wolframite indium tantalate [P2/c] was studied in DFT-PBEsol, where its average nearest-neighbor distance at the 8-coordinate In site equals 2.441 Å.